Al3RuSc2 in P6_3/mmc, No. 194 / r2SCAN / shear modulus: 75 GPa / Young's modulus: 187 GPa
F6LiNb in R-3, No. 148 / DD-r2SCANH with spin-orbit coupling / calculated band gap: 10.8 eV
Cu8Nb4O32PbSr8Y3 in Immm, No. 71 / r2SCAN / largest atomic moment: 0.40 μB / magnetisation: 0.00 T / size of the spin polarisation at Fermi level: 0.00 %
Ba8Bi4O17 in Cm / HSE06 / calculated band gap: 2.2 eV
NiPdSi in P-62m, No. 189 / r2SCAN / formation energy: -0.6 eV/atom
HgPd5Se in P4/mmm, No. 123 / r2SCAN / density: 11.62 g/cm³ / energy above competing phases: -18 meV/atom / cohesive energy: 3.59 eV/atom / states at Fermi level: 0.33 per eV per atom
Hf2NTi in Immm, No. 71 / r2SCAN / surface energy of the lowest termination of the easiest face at the N-rich limit: 1.93 J/m² / work function of the lowest termination of the easiest face at the N-rich limit: 3.74 eV
Mg4TeSe3 in P-43m / HSE06 / calculated least direct gap: 3.02 eV / calculated band gap with spin-orbit coupling: 2.82 eV